DFT results

Task: estimate the r²SCAN+rVV10 result for a (10-2)-oriented surface of Bi1 In1 Se2 [No. 11].
Answer: surface energy σ 0.32 J/m2

Task: estimate the r2SCAN result for a (10-11)-oriented surface of Al1 Nb1 Ni6 [No. 194] (NM calculation).
Answer: surface energy σ 2.61 J/m2

Q: What does r2SCAN give for the (110) surface of ZrAu2 [I4/mmm]?
A: The surface energy σ is 1.21 J/m2.

Q: What does r2SCAN give for a (114)-oriented surface of Co4 Ge6 Mn1 [No. 121]?
A: The surface energy σ is 1.45 J/m2.

Task: estimate the r2SCAN result for a (102)-oriented surface of Al1 Ca2 Cu1 O3 S1 [No. 129].
Answer: surface energy σ 0.95 J/m2

Q: What does r2SCAN give for a (11-21)-oriented surface of Be1 N2 Zr1 [No. 156]?
A: The surface energy σ is 1.54 J/m2.

Task: estimate the PBEsol result for a (20-23)-oriented surface of Cu1 Sb1 Sc1 [No. 186].
Answer: surface energy σ 1.28 J/m2

Q: What does r2SCAN give for a (110)-oriented surface of Cd1 Hf1 O3 [No. 62]?
A: The surface energy σ is 1.38 J/m2.

Q: What does r2SCAN give for a (0001)-oriented surface of Mg1 O3 Zr1 [No. 148]?
A: The surface energy σ is 1.06 J/m2.

Q: What does r²SCAN+U give for a (101)-oriented surface of F6 Mg2 V1 [No. 136]?
A: The surface energy σ is 0.97 J/m2.

Task: estimate the r2SCAN result for a (101)-oriented surface of Al3 Cu1 N5 P1 [No. 4].
Answer: surface energy σ 2.07 J/m2

Q: What does r2SCAN give for a (100)-oriented surface of Cs1 N2 Ta1 [No. 122]?
A: The surface energy σ is 1.56 J/m2.

Task: estimate the r2SCAN result for the (201) surface of Li7AgCo8C32O32 [Cm] (no spin) (remark: perhaps lowered by a distortion).
Answer: surface energy σ 0.16 J/m2

Task: estimate the r2SCAN result for a (001)-oriented surface of Al1 Ge2 Si3 Zr3 [No. 63].
Answer: surface energy σ 1.49 J/m2

Q: What does r2SCAN give for a (001)-oriented surface of Cu10 F7 K5 Mg2 Sb4 Se2 [No. 139]?
A: The surface energy σ is 0.24 J/m2.

Q: What does r2SCAN give for a (111)-oriented surface of Cu1 Ni1 S8 Sc4 [No. 216]?
A: The surface energy σ is 0.74 J/m2.